DFT results

Within ωB97M-V//r2SCAN+rVV10, the ligand transfer F* + GaCl3 → Cl* + GaFCl2, which hands Cl to a top Al atom (originally bonded to 2 O and 2 F) on fluorinated (0001)-oriented alpha-phase Al2O3, fluorine areal density 10.2×10¹⁴ cm⁻² (1.37 nm² supercell) (remark: r2SCAN+rVV10 missed its lab check on barriers; a higher saddle may lie on the way; a more strongly bound state lies off this path; the starting site has a lower form) is found to have an Ea,overall (largest rise from any state to a later one, incl. desorption) of 1.66 eV.

Within r²SCAN, a Ga atom (bonded to 4 O; 3.45 Å from the defect) at an O vacancy holding one H (charge +1; as H on metal; the missing O was bonded to 3 Ga; nearest metals Ga at 1.8 Å, Ga at 2.0 Å, Ga at 2.5 Å, Ga at 3.4 Å and In at 3.6 Å) in amorphous In-Ga-Zn oxide (In:Ga:Zn = 1:4:1) (remark: such values missed their lab check; a learned potential made the glass) is found to have a ⁷¹Ga C_Q of -13.0 MHz and a ηQ of 0.52.